First-principles data

crystal  symmetry  method  Drude plasma energy [eV]  RMS Fermi speed [×10⁶ m/s]  density of states at the Fermi level for both spins [per eV per atom]  dimensionless electron–phonon coupling (EPC) strength λ  transport EPC parameter  phonon energy ħω where cumulative λ<sub>tr</sub>(ω) reaches λ<sub>tr</sub>/2 [meV]
Zn<sub>4</sub>La  Cmcm  r2SCAN meta-GGA  3.8  0.46  0.51  0.55  0.58  10